First-principles data

At the HSE06+D3(BJ) level, Zr3O2Se3Te (Cm) shows an electronic density of states near the Fermi level (within about 0.4 eV) of 0.084 states/eV per atom.

At the BEEF-vdW level, Nb substituting for Mo in ScHfMo4 (F-43m) (1 in 16) shows an electronic density of states near the Fermi level (within about 0.4 eV) of 0.908 states/eV per atom.